AuRhO2 (space group P63/mmc, hexagonal), (10-10)-oriented surface, 5.3 Å thick layer | MACE-MPA-0 (machine-learned potential) | surface energy per unit area: 0.79 J m-2
NaBGeO4 (space group I-4) | mBEEF | calculated E_g^dir: 5.630 eV
Y5Ag (space group P4/mmm, tetragonal) | DFT-PBEsol | frequency of the lowest Γ-point optical mode (negative values denote imaginary frequencies): 59.22 1/cm
BaMgPtGe2 (space group I-4m2), (100) surface, 6.6 Å film | SG4 | work function Φ: 3.27 eV
Sr2LaNbN4 (space group Pmn21, orthorhombic), neutral Nb vacancy, supercell size: 32 atoms | LAK | net spin magnetization integrated over the cell: 5 μ_B
GaAl7Sb7As (space group Pmm2) | DFT-PBEsol | m_e*: 0.08 mₑ
V4C3 (space group Cmmm, orthorhombic), neutral vanadium vacancy (5-fold site), V-rich environment, 28 atoms per supercell | DFT-PBEsol | formation energy E_f: 5.19 eV
MgPb3S4 (space group R-3m, rhombohedral) | DFT (r2SCAN) | calculated largest spacing between adjacent energy levels near the Fermi level: 0.627 eV | calculated highest occupied to lowest unoccupied eigenvalue gap: 0.627 eV